fluorinated monoclinic HfO2(-111), with 18.3 F per nm², reaction Hf(NMe2)* + 3 F* → Hf vacancy + HfF3(NMe2)(g) at a top Hf atom (originally bonded to already come out onto the surface, 6.3 Å from its site, and has 6 F), in a rebuilt form of the surface, 1.31 nm² cell / HSE06-D3(BJ)//r2SCAN+rVV10 (remark: not checked against measurements; the surface has many rebuilt forms, and lower ones may exist; the surface is metastable, as it has a lower form) / energy cost of releasing the etch product from the surface into the gas phase: 2.83 eV